Calculated properties

compound & symmetry & method & remark & result & experiment \\
\hline
SnSi3O8 & C2/m & PET-OMat-S (machine-learned potential) & - & volume 9.1 Å³ per atom & - \\
rhombohedral bismuth iron oxide & - & DFT (LDA) & not the ground state & density of states within about 0.2 eV of the Fermi level 0.779 states/eV per atom; spin polarisation near the Fermi level -55.30 %; largest spin moment on one atom 3.330 μB & ordered moment 3.8 μB (for Fe, approximate) \\